DFT results

## Zr5Ga (Cmmm)
r2SCAN results
field gradient Vzz (Ga): 2.35 ×10²¹ V/m²
field gradient's asymmetry (Ga): 0.15
quadrupole coupling size (Ga): 9.71 MHz
highest NQR line (Ga): 4.87 MHz

## Ba2OSe (Pnma)
r2SCAN+rVV10 results
distance to the next valence band: 0.00 eV

## GdInCl6 (C2)
HSE06 results
theoretical band gap: 4.90 eV

## BaPd2GeSb (P4/nmm)
r2SCAN results
interband ε2 (0.5 eV): 65
interband ε2 (0.75 eV): 38
interband ε2 (1 eV): 26
interband ε2 (1.25 eV): 20
interband ε2 (1.5 eV): 14
interband ε2 (2 eV): 7.9

## NaMnVO4 (Pnma)
r2SCAN+U shifted to the HSE06 gap results
refractive index at 589 nm (along a): 2.13
refractive index at 589 nm (along b): 2.08
refractive index at 589 nm (along c): 2.15

## Y3Fe8Al (R3m)
r2SCAN results
field gradient Vzz (Al): 0.04 ×10²¹ V/m²
field gradient's asymmetry (Al): 0.00
quadrupole coupling size (Al): 0.150 MHz
highest NQR line (Al): 0.045 MHz

## Li2BaGeS4 (I-42m)
r2SCAN shifted to the HSE06 gap results
refractive index at long wavelengths: 2.13
electronic permittivity: 4.55
refractive index at 589 nm: 2.21
birefringence at long wavelengths: 0.007
birefringence at 589 nm: 0.010
Abbe number: 21

## C18H48GeSi3Sn (R3)
r2SCAN+rVV10 shifted to the HSE06 gap results
onset of direct absorption at 1 per μm: 5.65 eV
theoretical onset above band gap: 0.17 eV
onset of direct absorption at 10 per μm: 5.90 eV
direct absorption at 589 nm: 0.00 per μm
efficiency of an ideal solar cell 0.5 μm thick by direct absorption: 0.0 %

## TlAgSn2Cl6 (P1)
r2SCAN+rVV10 results
formation energy: -1.08 eV per atom

## Ag2ZrF6 (C2/c)
r2SCAN results
electron mass (at 11° from [101]): 0.55 m_e
electron mass (along b): 0.57 m_e
electron mass (at 7° from [10−1]): 0.71 m_e

## GaCrIrO6 (P42nm)
r2SCAN+U shifted to the HSE06 gap results
refractive index at long wavelengths: 3.91
electronic permittivity: 15.3
refractive index at 589 nm: 1.40
birefringence at long wavelengths: 0.014
birefringence at 589 nm: 0.788
onset of direct absorption at 1 per μm: 0.93 eV

## CoAsTe (P21/c)
r2SCAN results
formation energy: -0.22 eV per atom

## MgZrPt2Sb2 (I-42d)
r2SCAN results
electrons per atom (filled shells, Zr 4d): 3.0
band centre from the valence band top (filled shells, Zr 4d): -3.12 eV
electrons per atom (filled shells, Pt 5d): 9.1
band centre from the valence band top (filled shells, Pt 5d): -4.36 eV
electrons per atom (filled shells, Sb 5s): 1.6
band centre from the valence band top (filled shells, Sb 5s): -10.42 eV

## MgZr3O (Cmcm)
r2SCAN results
nearest neighbours (Zr–O): 2.23 Å
nearest neighbours (Mg–Zr): 2.97 Å

## HgGeS (P3m1)
r2SCAN+rVV10 results
energy above hull: 83 meV/atom
cohesive energy: 2.74 eV/atom
density: 6.76 g/cm³
formation energy with spin-orbit coupling: -0.095 eV/atom

## Ca2Cu3 (Cmce)
r2SCAN results
width of hyperbolic range: 0.00 eV
mean interband ε2 from 800 to 2500 nm: 35